formula  symmetry  case  method  remark  result  lab value
GeVO4  I41md  -  Boltzmann equation in r²SCAN+U  -  coherence fraction κC/κL at 300 K (r2SCAN+U, BTE) 3.00 %; r2SCAN+U BTE mode-averaged phonon linewidth normalized by frequency at 300 K 1.50 %  -
β-MgMoO4  C2/m  -  r²SCAN+U  -  E_form -2.4 eV per atom  formation enthalpy = -329.9 kcal/mol (298 K)
Au₃Zn₂CuSi₂Te₈  #3  -  DFT (r2SCAN)  -  phonon thermal conductivity κph in the direction where it is highest, from the Boltzmann equation with r2SCAN at 300 K 0.95 W/(m K)  -
AgDyBaTe₃  #63  -  hybrid DFT (HSE06)  4f levels left out  calculated minimum direct energy gap 1.63 eV  -
LiLa₂O₆As  #13  -  DFT (r2SCAN)  -  shear modulus μ 41 GPa; E-modulus 108 GPa  -
InPd  #198  -  r²SCAN+rVV10, from the Fermi surface  -  average Drude plasma frequency 5.37 eV  -
Bi17As2  R3m  -  r²SCAN+rVV10  -  magnetic moment 0.0 μB/atom  -
Bi₂Sb (11-22) surface  #164  -  r²SCAN+rVV10  -  surface formation energy 0.4 J/m²  -
FeNaS₂  #15  -  DFT (r2SCAN)  -  shear modulus μ 13 GPa; E-modulus 33 GPa  -
Ti₄GeN₃ (10-10) surface  #194  -  DFT (r2SCAN)  -  surface formation energy 1.8 J/m²  -
Ca₂O₂F₂  #2  -  the Bethe-Salpeter equation for an X-ray absorption spectrum (on r²SCAN's bands)  at one of O's 2 sites  X-ray absorption cross section at the first maximum of the oxygen K edge from the Bethe–Salpeter equation 5.52 Mb  -
monazite-type CrSrO₄  -  -  DFT (r2SCAN)  -  E_form -2.6 eV per atom  formation enthalpy = -1435 kJ/mol (monoclinic)
Cs2AgNiO4  Amm2  temperature: 300  hybrid DFT (HSE06)  -  τ_4ph⁻¹/τ_tot⁻¹ for heat-carrying phonons at T = 300 K (HSE06, Boltzmann equation) 23.0 %; phonon MFP at 50% of cumulative κL at 300 K from the HSE06 Boltzmann transport equation 6.4 nm  -
GeRu₃O₈ (210) surface  #47  -  DFT (r2SCAN)  -  surface formation energy 1.6 J/m²  -
γ-AgI  -  -  r²SCAN+rVV10  -  magnetic moment 0.0 μB/atom  -
GaSe  #58  -  r²SCAN with independent particles and HSE06's gap, where absorption reaches 1 per μm  by direct transitions alone, 0.33 eV above the indirect gap  photon energy at α = 1 × 10⁴ cm⁻¹ 2.30 eV  -
TiOBr₂  #44  -  HSE06+D3  -  calculated minimum direct energy gap 2.77 eV; calculated Eg^SOC 2.57 eV; ρ 4.36 g/cc; formation energy with respect to competing phases 93 meV atom⁻¹  TiOBr2 (phase not stated): density = 3.42 g/cm³ (293 K)
Li₁₁O₆  #194  -  hybrid DFT (HSE06)  -  calculated band gap 2.7 eV  -
Sb4O2TeSeS2  Cm  -  HSE06+D3  -  calculated band gap 1.2 eV  -
PdCs₂Se₁₆  #117  -  r²SCAN+rVV10  -  V/N 30 A^3/atom  -
CaDyTe2  P4/mmm  -  DFT (r2SCAN)  -  energy width of the hyperbolic regime 0.00 eV; C*ab 24; L* value 38; red–green coordinate a* 1; b* value -24; lowest plasma energy ħω_p over all polarisations 4.18 eV  -
LiSn2S4  Fd-3m  -  r²SCAN+rVV10  -  bulk modulus K 54 GPa  -
Cu2Be13Te14  R3m  (11-20) surface  r²SCAN+rVV10  -  E_vac − E_VBM 4.4 eV  -
ThPb₅K₃F₁₇  #1  -  DFT (r2SCAN)  -  ρ 6.65 g/cc; formation energy with respect to competing phases 9 meV atom⁻¹; atomization energy per atom 4.49 eV per atom  -